AuInBi [P3m1], (11-20) surface, 4.7 Å film by DFT (PBEsol) → average DOS within approximately ±0.2 eV of the Fermi level 0.543 states/eV per atom
Si2Te3, free-standing 2D crystal by DFT (PBEsol) → calculated maximum bandgap in the neighbourhood of the Fermi energy 0.215 eV, calculated energy of the lowest unoccupied state relative to the highest occupied state 0.000 eV